formula  space group  system  functional  remark  result
amorphous ternary oxide containing indium and gallium in a mole ratio of 2 to 1  -  In atom (bonded to 6 O at 2.11 to 2.27 Å), defect-free, quenched sample 7  r²SCAN  such values missed their lab check, which had only other elements; a learned potential made the glass  quadrupole coupling constant C_Q of ¹¹⁵In -137 MHz; EFG asymmetry parameter η 0.66
rock-salt PbSe  Fm-3m  F on Se's site  r²SCAN+rVV10 with HSE06 band edges + a hydrogenic model with r²SCAN's band mass  spin-orbit coupling matters here, and is left out; this method missed its lab check  trap level Et − Ev (+/0) 0.72 eV; trap depth Ec − Et (+/0) 0.00 eV
CH3CHOH adsorbed on Ru(0001) already carrying 11.8 F adatoms per square nanometre  -  1.02 nm² cell  rev-vdW-DF2  includes a transfer of charge that depends on the cell, and is probably overstated  longest C-H bond length in the adsorbate 1.10 Å; length of the C–C bond in the adsorbed state 1.46 Å; C-O bond length of the adsorbed species 1.26 Å; O-H bond length of the adsorbed species 1.06 Å
monoclinic ZrO2  P2_1/c  Ru_{Zr} center, charge -1, spin 1/2, about C1 symmetry, nucleus: O with 3 Zr at 2.13 to 2.28 Å and 1 Ru at 2.23 Å, 2.23 Å from the atom with the most spin  r²SCAN on HSE06 geometries  -  eQV_zz/h at the ¹⁷O nucleus -2.03 MHz; site spin magnetisation (Voronoi-cell integration) 0.013 electrons
amorphous ternary oxide containing indium and gallium in a mole ratio of 1 to 5  -  O atom (bonded to 3 Ga; 3.12 Å from the defect) at an O vacancy (charge 0; the missing O was bonded to 3 Ga; nearest metals Ga at 1.5 Å, Ga at 1.6 Å, Ga at 2.3 Å, In at 3.5 Å and Ga at 3.7 Å)  LAK on r²SCAN geometries  such values missed their lab check; a learned potential made the glass  oxygen-17 quadrupolar coupling C_Q 5.68 MHz
amorphous InGaZnO_x (In/Ga/Zn molar ratio 1/3/6)  -  O atom (bonded to 1 Ga and 2 Zn; 3.86 Å from the defect) at interstitial H (charge +1; as a hydroxyl; nearest metals Zn at 2.4 Å, Zn at 2.4 Å, Zn at 2.5 Å, Ga at 2.6 Å and Zn at 2.6 Å)  HSE06 on r²SCAN geometries  such values missed their lab check; a learned potential made the glass  oxygen-17 quadrupolar coupling C_Q 3.31 MHz
non-polar orthorhombic (Pbcn) HfO2 with La on 6.25% of the cation sites and Nb on 6.25% of the cation sites  -  clamped to the polar phase's (001) plane at 0% biaxial strain, in its own lowest orientation, one quasi-random Hf28La2Nb2O64 cell  r²SCAN+rVV10  -  CN_eff(O) 2.8; mean bond length at O sites 2.090 Å
alpha-quartz SiO2  P3221  N on O's site next to interstitial F, net spin 1 μB at charge +1 and 0 μB at charge 0  HISS + one-dimensional multiphonon theory with HSE06 coupling  such values missed their lab check badly, and real capture can be far faster  direct multiphonon-emission cross section for valence-band hole capture at room temperature, q = 0 1.4e-16 cm²
zircon (ZrSiO4)  -  Ni_{i} center  DD-RSH-CAM  a lower state may be missing; less sure for a partly filled d or f shell; this method missed its lab check  trap level Et − Ev (−/2−) 7.55 eV; trap depth Ec − Et (−/2−) 0.45 eV
a-InGaZnO4 (low density, 4.75 g/cc)  -  O atom (bonded to 1 In and 3 Zn; 2.73 Å from the defect) at two interstitial H from a split H2 (charge 0; as one H on metal and a hydroxyl; the metals nearest to either H are Zn at 1.9 Å, In at 1.9 Å, Ga at 2.4 Å, In at 2.5 Å and Zn at 3.2 Å)  r²SCAN  such values missed their lab check; a learned potential made the glass; the sign means little, as η is near 1  oxygen-17 quadrupolar coupling C_Q 1.52 MHz; EFG asymmetry parameter η 0.90
P replacing Si at a (111) twin boundary in NiSi (MnP-type)  -  0.88 solute atoms per nm²  r²SCAN  not checked against measurements  segregation energy at the most favorable site relative to the corresponding bulk NiSi site, negative if segregating -0.41 eV
N dangling bond back-bonded to two Si with H added, near the interface of Si3N4 with the polar faces of Al0.25Ga0.75N  -  3.4 Å into the amorphous Si3N4 from interface 2, the N face, (000-1), of Al0.25Ga0.75N against Si3N4  r²SCAN  one site in one model; a lower structure may be missing; not checked against measurements  passivation energy ΔE_pass w.r.t. molecular H2 at EF − E_VBM = Eg/2 in Al0.25Ga0.75N (< 0 if exothermic) -1.93 eV
RuO2  P42/mnm  C trapped at a vacancy of O  RPBE on rescaled r²SCAN geometries  not checked against measurements; run without spin, though r2SCAN would give the crystal moments  log₁₀ cv for 50% C trapping at 100 °C (cv in vacancies per host atom) -37.4; log₁₀ cv for 50% C trapping at 400 °C (cv in vacancies per host atom) -20.9; log₁₀ cv for 50% C trapping at 800 °C (cv in vacancies per host atom) -13.2
O_i defect in amorphous Ga-Zn oxide, cation ratio Ga:Zn = 5:1  -  mean over 7 sites with 2 Ga + 1 Zn around the defect's anion  HSE  a learned potential made the glass; not checked against measurements; a lower hop is often missed  lowest single-hop barrier (charge -2, the spare oxide ion moves on) 1.05 eV
HfSiO4  I41/amd  F on O's site next to P on Si's site, in its lowest form at each charge  r²SCAN  the pair may not be bound; not checked against measurements  relaxation volume at charge +2, Fermi level at the top of the valence band 1.2 Å^3; relaxation volume for q = +2, EF at the CBM 9.1 Å^3; formation energy shift per percent of tensile biaxial (001) strain, q = +2, at EF = EV -39 meV/%; rate of change of the formation energy with uniaxial-stress tensile strain along [100], q = +2, Fermi energy at the valence band edge, lowest value over orientations -45 meV/%; max. dE_f/dε over orientations (uniaxial stress ∥ [100], tensile ε > 0, q = +2, EF = E_VBM) 8 meV/%
amorphous Ga2O3  -  O atom (bonded to 3 Ga; 3.04 Å from the defect) at interstitial H (charge +1; as a hydroxyl; nearest metals Ga at 2.3 Å, Ga at 2.4 Å, Ga at 2.7 Å, Ga at 2.7 Å and Ga at 3.0 Å)  r²SCAN  such values missed their lab check; a learned potential made the glass  oxygen-17 quadrupolar coupling C_Q 3.24 MHz; EFG asymmetry parameter η 0.49
amorphous ternary oxide containing indium and zinc in a mole ratio of 1 to 3  -  In atom (with a share of the trapped electrons; neighbours O at 2.19, 2.23, 2.28, 2.35 and 2.39 Å; nearest metal Zn at 2.67 Å; 1.93 Å from the defect) at an O vacancy holding one H (charge -1; as H on metal; the missing O was bonded to 2 In and 2 Zn; nearest metals Zn at 1.9 Å, In at 1.9 Å, Zn at 2.1 Å, In at 2.4 Å and Zn at 2.7 Å)  r²SCAN ΔSCF  not checked against measurements; a learned potential made the glass; it may ionize in a larger cell; metals trap two of the electrons, and in HSE06 such forms are almost never as stable as charge +1; without the cell's charged background, about 0.2 eV higher per unit of positive charge  ΔEB(In 3d) with respect to the pristine-film In average -0.43 eV
interstitially incorporated H close to where the HfO2/SiO2 stack meets a strained Si0.75Ge0.25(001) layer pseudomorphic to Si  -  0.3 Å into the amorphous SiO2 from interface 4, the lower (001) face of Si0.75Ge0.25 against SiO2, bonded to 1 O at charge +1, bonded to 1 Si at charge -1  r²SCAN  one site in one model; one charge is only metastable; its rebonding leaves an atom further out short of a bond; not converged with the cell's size; its depth differs with its charge; the same calculation in HSE06 missed its lab check  E(0/-1) − EV, with EV of Si0.75Ge0.25 -0.81 eV
clean RuAl(110)  -  ordered monolayer of the alkyne C8H6 (R-C≡CH → RCC* + ½ H2, R = phenyl), 3.99 molecules per nm², 2 per cell  r²SCAN+rVV10 on rev-vdW-DF2 geometries  this kind of calculation missed its lab check; r2SCAN+rVV10's magnetism here may be an artefact; such changes were mostly too negative  work function shift relative to the uncoated surface -1.24 eV
amorphous InGaZnO_x (In/Ga/Zn molar ratio 2/1/3)  -  O atom (neighbours Ga at 1.77 Å (which has 4 O), Zn at 1.88 Å (4 O), Zn at 1.97 Å (4 O)), defect-free, quenched sample 2, 1 eV broadening, energy scale calibrated to ZnO's measured peak  LAK with a full core hole on r²SCAN geometries  such values missed their lab check; a learned potential made the glass  X-ray absorption onset E_onset at the O K edge (0.25 Mb criterion) 532.27 eV; intensity-weighted mean energy of the O K-edge absorption (528–548 eV) 538.75 eV; O K-edge NEXAFS peak position (1st of 2) 534.9 eV; O K-edge XAS peak position (peak 2 of 2) 540.9 eV
amorphous ternary oxide containing indium and zinc in a mole ratio of 1 to 1  -  O atom (bonded to 3 In and 1 Zn at 1.95 to 2.32 Å), defect-free, quenched sample 5  r²SCAN  such values missed their lab check; a learned potential made the glass  oxygen-17 quadrupolar coupling C_Q 2.98 MHz; EFG asymmetry parameter η 0.79
Al(dmap)(CH3) adsorbed on Al-terminated θ-CuAl2(001) precovered with 3.3 dmap per nm²  -  1.83 nm² cell, dmap: 1-dimethylamino-2-propoxide  optB88-vdW//rev-vdW-DF2  the same calculation in rev-vdW-DF2 missed its lab check on clean surfaces; the clean surface's cell may differ in width; it binds differently on the clean surface  adsorption energy relative to that on the clean surface (positive = destabilized) 2.31 eV
C on Ga's site near the interface of Si3N4 on the polar faces of GaN  -  5.7 Å into the GaN from interface 1, the Ga face, (0001), of GaN against Si3N4  HISS  one site in one model; the same calculation in HSE06 missed its lab check  E(+1/0) − EV, with EV of GaN 3.43 eV
amorphous Ga-Zn oxide (Ga:Zn = 1:1)  -  Ga atom (bonded to 4 O at 1.80 to 1.87 Å) (the higher in coupling of 2 such), defect-free, quenched sample 7  HSE06 on r²SCAN geometries  such values missed their lab check; a learned potential made the glass  gallium-71 quadrupolar coupling C_Q -12.6 MHz
one adsorbed Na atom on an Au(111) substrate  -  -  transition-state theory on RPBE with r²SCAN+rVV10's prefactor  the same calculation in r2SCAN+rVV10 missed its lab check on barriers; only a scale, as the barrier is under 3 kT  jump rate per path along the easiest diffusion direction at 25 °C 6.6e+11 s⁻¹; jump rate per path along the easiest diffusion direction at 100 °C 7.8e+11 s⁻¹; jump rate per path along the easiest diffusion direction at 250 °C 9.3e+11 s⁻¹; jump rate per path along the easiest diffusion direction at 400 °C 1e+12 s⁻¹
gaseous CHF2CN  -  name: difluoroacetonitrile  G0W0@ωB97X-D3(BJ)//ωB97X-D3(BJ)  -  negative of the energy of occupied level 1 relative to vacuum, counted from the highest, degenerate levels grouped 13.9 eV; negative of the energy of occupied level 2 relative to vacuum, counted from the highest, degenerate levels grouped 14.2 eV; negative of the energy of occupied level 3 relative to vacuum, counted from the highest, degenerate levels grouped 15.2 eV; negative of the energy of occupied level 4 relative to vacuum, counted from the highest, degenerate levels grouped 16.2 eV; negative of the energy of occupied level 5 relative to vacuum, counted from the highest, degenerate levels grouped 16.9 eV
the reaction Ti(CH3CH(CH3)O)4(g) + 2 Al(N(CH3)2)3(g) → TiAl(s) + AlH(N(CH3)2)2(g) + 4 CH3CHCH2(g) + 4 HCN(g) + 4 CO(g) + 23/2 H2(g)  -  -  ωB97M(2) with measured sublimation enthalpies and rev-vdW-DF2's formation energy of the solid  the same calculation in ωB97M-V missed its lab check  ΔH(298 K) of reaction 19.28 eV
intermediate in the gas-phase exchange of ligands between TaBr5 and TiCl4 to give TaBr4Cl and TiBrCl3  -  singlet, with both the old and the new bonds  ωB97X-D3(BJ)  -  Ti–Br distance (bond formed in the reaction) 2.68 Å; Ti-Br MBO (bond formed on reaction) 0.51
SnF4 (001) surface  -  ligand transfer F* + AlCl(CH3)2 → CH3* + AlFCl(CH3), which hands CH3 to a top Sn atom (originally bonded to 6 F), 1.65 nm² cell  r²SCAN+rVV10  -  difference in zero-point energy between the transition state and the adsorbed state (TS minus adsorbed) 0.02 eV; ΔZPE‡ (separated reactants → TS) 0.06 eV; ZPVE correction to the adsorption energy before reaction 0.04 eV; ZPE correction to the reaction energy (separated reactants → separated products) 0.04 eV
atomic nitrogen adsorbed on the Mo(110) surface with 2.3 preadsorbed acetylacetonate ligands per nm²  -  1.75 nm² cell, acac: acetylacetonate  rev-vdW-DF2  this method missed its lab check on clean surfaces; the layer has a lower arrangement that the search missed  ΔE_form (ref. NH3(g) and H2(g)) -0.91 eV
initially bare rutile GeO2(110), after replacing 8.4 O per nm² by S  -  1.07 nm² cell  r²SCAN+rVV10  a rebuilt layer, which a real surface needn't reach; sensitive to the slab's thickness  valence band edge of the top half of the slab, referenced to the vacuum level -6.77 eV; lowest unoccupied state in the upper half of the slab, referenced to the vacuum level -5.16 eV
Si0.5Ge0.5(100)-2×1 with 1 ML of H (one on every dimer atom)  -  surface Si atom (bonded to H, Si and Ge, and to S of the adsorbate; 0.1 Å above the adsorbate-free surface's top heavy atom) beside adsorbed atomic S, coverage 0.82 per nm²  r²SCAN ΔSCF on r²SCAN+rVV10 geometries  its lab check passed, but had no case like this; one random arrangement of the alloy; a bond of the surface opens  Si 2p3/2 core-level binding energy (CLBE, from the surface's pre-adsorption vacuum level, aligned to one measured peak) 104.66 eV; Si 2p3/2 chemical shift referenced to the substrate's own Si 2p3/2 line 0.71 eV; initial-state term of ΔEB(Si 2p3/2) relative to the substrate line 0.25 eV; final-state relaxation term in BE(Si 2p3/2) − BE(substrate Si 2p3/2) 0.46 eV